First-principles data

According to optB88-vdW, ordered GaP0.5Sb0.5 [P3m1] has a density of states within about 0.2 eV of the Fermi energy of 0.042 states/eV per atom. According to LDA, MoSe3TeZr [P3m1] has a density of states within about 0.2 eV of the Fermi energy of 0.413 states/eV per atom. According to r²SCAN, Al2Ba2CuZn [P-6m2] has a density of states within about 0.2 eV of the Fermi energy of 0.913 states/eV per atom, a free-carrier plasma energy averaged over all directions of 4.250 eV, an ω_p (basal plane) of 5.092 eV, a ⟨ρλ⟩ (orientational average) of 14.95 10⁻¹⁶ Ω m² and an in-plane ρλ product of 10.80 10⁻¹⁶ Ω m². At the WC level, Co3Ni [Pm-3m] (in the MoCo3 lattice) shows a density of states within about 0.2 eV of the Fermi energy of 1.153 states/eV per atom, a ⟨v_F⟩ of 3.038 10⁵ m/s, a spin polarization P close to the Fermi level of -73.69 % and a maximum local spin moment of 1.759 μ_B. According to TASK, Al2NP [P-4m2] (-2.4% strain applied along the [100] axis) (remark: doubtful: the average over energy may be far from the value at the Fermi level itself, and can even change the other way) has a density of states within about 0.2 eV of the Fermi energy of 0.061 states/eV per atom. According to HSE06, CaCu2Si2Sr [P4mm] (in the SrCaIr2Si2 lattice) has a density of states within about 0.2 eV of the Fermi energy of 0.360 states/eV per atom. According to rVV10, HfN2Sc2 [R-3m] has a density of states within about 0.2 eV of the Fermi energy of 0.568 states/eV per atom, a modulus of rigidity (Hill average) of 48.99 GPa, a modulus of elasticity (Hill average) of 131.6 GPa, an elastic stiffness c11 of 314.4 GPa, an elastic stiffness c12 of 75.42 GPa and an elastic stiffness c13 of 55.31 GPa. At the r²SCAN level, MgN2Rh2Zn [P4/mmm] shows a density of states within about 0.2 eV of the Fermi energy of 0.637 states/eV per atom, a modulus of rigidity (Hill average) of 66.41 GPa, a modulus of elasticity (Hill average) of 176.4 GPa, an elastic stiffness c11 of 203.4 GPa, an elastic stiffness c12 of 94.97 GPa and an elastic stiffness c13 of 136.5 GPa. At the r²SCAN level, Ge2V [I4/mmm] shows a density of states within about 0.2 eV of the Fermi energy of 0.410 states/eV per atom and a ⟨v_F⟩ of 5.154 10⁵ m/s. At the r²SCAN level, BaCu3Ni2 [P6/mmm] shows a density of states within about 0.2 eV of the Fermi energy of 0.418 states/eV per atom, a free-carrier plasma energy averaged over all directions of 4.083 eV, an ω_p (basal plane) of 3.958 eV, an ω_p ∥ c of 4.321 eV, a ⟨ρλ⟩ (orientational average) of 16.34 10⁻¹⁶ Ω m² and an in-plane ρλ product of 16.72 10⁻¹⁶ Ω m². According to TM, IrMgP [P-6m2] has a density of states within about 0.2 eV of the Fermi energy of 0.480 states/eV per atom. At the HSE06 level, La2PtRu3 [R-3m] shows a density of states within about 0.2 eV of the Fermi energy of 0.393 states/eV per atom.